{"formula": "PdPtS₂", "sg": "P3̄m1", "xc": "PBEsol", "density of states within about 0.2 eV of the Fermi energy [states/eV per atom]": 0.434, "average Fermi velocity [10⁵ m/s]": 3.912}
{"formula": "Mg₂ZnO₃", "sg": "P3̄m1", "xc": "PBE", "average volume per atom [Å^3/atom]": 9.8}
{"formula": "InGaAlN₃", "sg": "P3m1", "xc": "LAK", "remark": "doubtful", "hole effective mass (harmonic mean over directions) [m_e]": 0.542}
{"formula": "Mn6AuGaC2", "sg": "P4/mmm", "case": "+1% biaxial strain in the (100) plane, other dimensions held", "xc": "r²SCAN", "net magnetization [μB/atom]": 1.88}
{"formula": "spinel V₃O₄", "case": "on the lattice of Fe3O4", "xc": "PBE", "spin polarization near the Fermi level [%]": 28.23, "maximum local spin moment [μ_B]": 1.442}
{"formula": "ordered In₀.₂Ga₀.₈As", "sg": "I4̄", "xc": "PET-OMat-S+D3(BJ) (machine-learned potential)", "Hill-averaged shear modulus GH [GPa]": 33.61, "modulus of elasticity (Hill average) [GPa]": 85.48, "elastic modulus C11 [GPa]": 99.81, "elastic modulus C12 [GPa]": 38.69, "elastic modulus C13 [GPa]": 47.48, "elastic modulus C33 [GPa]": 94.24}
{"formula": "CdCoS2", "sg": "R3m", "xc": "PET-OMat-S (machine-learned potential)", "lowest ω_opt(Γ) (< 0 if imaginary) [1/cm]": 57.72}
{"formula": "WAl", "sg": "P4/mmm", "xc": "PBEsol", "density of states within about 0.2 eV of the Fermi energy [states/eV per atom]": 0.535, "average Fermi velocity [10⁵ m/s]": 7.829}